the reaction CH3C(C)CC(CH3)CHO* + O* → CH3C(C)CC(CH3)CO* + OH* on Ru(10-11) | r2SCAN+rVV10//rev-vdW-DF2 (remark: the same calculation in rev-vdW-DF2 missed its lab check; a lower path, on which other bonds change too, may exist) | E_act vs. separately adsorbed reactants 1.55 eV
the reaction (CH3)3CNH2* + O* → (CH3)3CNH* + OH* on Mo(110) | r2SCAN+rVV10//rev-vdW-DF2 (remark: the same calculation in rev-vdW-DF2 missed its lab check; a lower minimum lies just before the saddle) | E_act vs. separately adsorbed reactants 0.93 eV